Simulation summary

5-layer stack of BN in Ab Bc Cb Ba Ab stacking, anion positions in capital letters, lowest atomic plane first / DFT (LDA) (remark: not checked against measurements) / valence band maximum relative to the vacuum above: -5.837 eV / conduction band minimum relative to the vacuum above: -1.967 eV
AbA-BcB-CbC-stacked 3-layer WS2, anion positions in capital letters, lowest atomic plane first / rev-vdW-DF2 with spin-orbit coupling (remark: not checked against measurements) / valence band maximum relative to the vacuum above (at Γ): -5.440 eV / share of the valence band maximum on layer 1 from the bottom: 18 % / share of the valence band maximum on layer 2 from the bottom: 59 % / share of the valence band maximum on layer 3 from the bottom: 22 % / conduction band minimum relative to the vacuum above (at 0.53 of the way from Γ to K): -4.343 eV / share of the conduction band minimum on layer 1 from the bottom: 45 %
5-layer stack of MoS2 in AbA BcB CaC BcB CaC stacking, anion positions in capital letters, lowest atomic plane first / r2SCAN+rVV10 (remark: not checked against measurements) / valence band maximum relative to the vacuum above (at Γ): -5.545 eV / share of the valence band maximum on layer 1 from the bottom: 3 % / share of the valence band maximum on layer 2 from the bottom: 22 % / share of the valence band maximum on layer 3 from the bottom: 42 % / share of the valence band maximum on layer 4 from the bottom: 27 % / share of the valence band maximum on layer 5 from the bottom: 6 %
4-layer WSe2 structure ordered AbA, BaB, AbA, BaB from bottom to top, anion positions in capital letters, lowest atomic plane first / rev-vdW-DF2 (remark: not checked against measurements) / valence band maximum relative to the vacuum above: -5.109 eV / conduction band minimum relative to the vacuum above: -4.043 eV